DFT results

Crystal & Case & Functional & Remark & E_b,F (positive if bound) w.r.t. interstitial F 8.4 Å into Si0.75Ge0.25 at E_F = E_V(Si0.75Ge0.25) [eV] & E_b (positive = bound) vs. F_i at 8.4 Å depth in Si0.75Ge0.25, E_F = (E_V + E_C)/2 of Si0.75Ge0.25 [eV] & E_bind(F) w.r.t. F_i 8.4 Å into Si0.75Ge0.25, positive if bound, E_F at CBM(Si0.75Ge0.25) [eV] \\
\hline
SiO2 on Si0.75Ge0.25(001) strained to the silicon lattice & Si dangling bond (backed by two Si and one Ge, a model of the Pb1 centre) with added F near the interface, in the Si0.75Ge0.25, 1.0 Å away from interface 1 & HSE06 & one site in one model; the site was built around H, so may be tight; a lower structure may be missing; not checked against measurements & 2.34 & 2.79 & 2.43 \\